Calculated properties

Q: What does SG4 give for LaCuNiGe2 in I-4m2?
A: The average DOS within approximately ±0.2 eV of the Fermi level is 0.457 states/eV per atom.

Task: estimate the r²SCAN result for Ta2RuAl3 in P63/mmc.
Answer: average DOS within approximately ±0.4 eV of the Fermi level 0.611 states/eV per atom

Q: What does HSE give for niobium incorporated on the molybdenum sublattice (Nb_Mo) in a sheet of molybdenum ditelluride (substituted fraction x = 1/12)?
A: The calculated electronic gap between occupied and empty levels is 0.000 eV.

Q: What does GGA-PBEsol give for MgGaAlSeS2Te in P1?
A: The CBM effective mass is 0.26 m₀.